amorphous SiO2 surface with 4.1 OH groups per nm², band of the O-H stretch of hydrogen-bonded OH bonded to Si (the lower in wavenumber of 2 such; one mode per cell) at the reacting site after the step O-H* + O-Ru(C5H5)* → (O)2Ru* + CpH (earlier: RuCp2 binds at O-H and loses Cp as CpH), cell area 1.5 nm² by rev-vdW-DF2 (remark: not checked against measurements; one small patch, and a learned potential made the glass; the product may have lower forms) → IR intensity per cell with the field normal to the surface 0.7 km/mol